Computed values

| Compound | System | Method | Remark | Passivation reaction energy (negative if exothermic) exchanging atoms with graphite and H2 molecules (Fermi level at mid-gap of 4H-SiC) [eV] | Passivation energy ΔE_pass with CH4 as precursor and 1/2 H2 as by-product (negative = exothermic), EF at midgap of 4H-SiC [eV] |
|---|---|---|---|---|---|
| CH3-treated Si dangling bond (C3 back-bonded) near the SiO2/4H-SiC interface on the polar faces | 0.8 Å inside 4H-SiC from interface 1, SiO2/4H-SiC on the (0001) Si face | HSE06 | one site in one model; the site was built around H, so may be tight; a lower structure may be missing; its depth differs with its charge; not checked against measurements | -0.31 | 1.06 |